Simulation summary

r2SCAN gives a complex of a substitutional C impurity at the O site and a substitutional Ta impurity at the Hf site in monoclinic hafnium(IV) oxide (space group No. 14) (remark: the host may rearrange around C_O–Ta_Hf(+5); C_O–Ta_Hf(+5) may not be converged) a binding energy (positive if they attract) (C_O(+4) + Ta_Hf(+1) → C_O–Ta_Hf(+5)) of -0.78 eV. HSE06 predicts that an InMg2CuSe4(001) slab (space group No. 8) (Cu-terminated, with Se beneath, from the bulk band edges) has an ionization energy of 5.04 eV. r2SCAN with HSE06 band edges gives a substitutional F impurity at the O site in GaScMgO4 (space group No. 74) (Wyckoff position 8h (0, 0.01, 0.25)) (remark: further charges may be stable) a unpaired electrons (charge +1) of 0.00 and a unpaired electrons (charge 0) of 1. r2SCAN gives the (010) surface of Co2As (space group Amm2) (ending in Co over As) an outer atoms move out from slab middle (Co) of -0.20 Å. r2SCAN gives Ga3MnSc3Ge2 (space group No. 189) a formation energy of -0.63 eV/atom. r2SCAN with HSE06 band edges gives a native F interstitial in CsSbF6 (caesium hexafluoroantimonate) (space group No. 148) a unpaired electrons (charge +1) of 0.00, a unpaired electrons (charge 0) of 1 and a unpaired electrons (charge -1) of 0.00. r2SCAN with HSE06 band edges predicts that a substitutional Mg impurity at the Y site in YOF (yttrium oxide fluoride) (space group No. 62) (growth conditions giving the lowest defect formation energy) (remark: further charges may be stable) has a formation energy with Fermi level at valence band top (charge 0) of 2.30 eV and a formation energy with Fermi level at valence band top (charge -1) of 3.73 eV. r2SCAN with HSE06 band edges gives a substitutional vanadium impurity at the Sn site in Cu2ZnSnSe4 (copper zinc tin selenide) (space group No. 121) a unpaired electrons (charge 0) of 1.